compound & symmetry & method & compression modulus [GPa] \\
\hline
AlSc4Zr & P4/mmm & MACE-MPA-0 (machine-learned potential) & 58 \\